We ran r2SCAN+rVV10 on Tl2InBr3 (#164) and found that its atomic volume is 31 Å³/atom. We ran r2SCAN on L12 NbCo3 and found that its atomic volume is 12 Å³/atom. We ran r2SCAN+U+rVV10 on K3Ni4Cr2F18 (#5) and found that its atomic volume is 15 Å³/atom. When Mn3W2Br12 (#12) is calculated with r2SCAN+U+rVV10, the D_calc is 4.91 g/cc. When La2NiMnO6 (P21/c) is calculated with r2SCAN, the D_calc is 6.99 g/cc, the formation energy ΔEcp relative to the most competing phases is -45 meV/atom and the E_coh is 6.12 eV atom⁻¹. We ran a study of an altermagnet's splitting in HSE06 (with r2SCAN's k-mesh correction) on BaRu2O5F2 (#5) and found that its mean altermagnetic spin-splitting energy calculated with the HSE06 hybrid functional is 0.101 eV. We ran r2SCAN on alpha-sodium aluminate and found that its shear modulus G is 107 GPa and its Young's modulus is 260 GPa. We ran PBEsol+DMFT at 600 K on Sr3Mn2O7 (#139) and found that its percentage of magnetic-ion-derived states at the poorer edge of the DMFT gap Eg, reported as 0 if Eg is zero or set by a wide band is 72 % and its average long-lived magnetic moment of the Mn atoms from DMFT is 2.9 μ_B. We ran an optimally tuned hybrid with spin-orbit coupling on ScHf3N5 (#8) and found that its computed electronic band gap is 1.7 eV. We ran r2SCAN on CuGe2N3 (Imm2) and found that its formation energy from the elements is 0.0 eV atom⁻¹. When BiVO4 (P321) is calculated with PBE, the D_calc is 3.83 g/cc, the formation energy ΔEcp relative to the most competing phases is 97 meV/atom and the E_coh is 5.28 eV atom⁻¹. Measurements on BiVO4 (pucherite, Pbcn) find a density of 6.57 g/cm³. We ran r2SCAN on gold(I) iodide (AuI) (#138) and found that its formation energy from the elements is -0.1 eV atom⁻¹. Experiment gives it a formation enthalpy of 0.2 kcal/mol (298 K).